First-principles data

Formula  Space group  System  Theory  Density of states within about 0.4 eV of the Fermi level [states/eV per atom]
Zr₄BN₃  Pm-3m  neutral N vacancy, 32-atom supercell  r2SCAN+SOC  0.289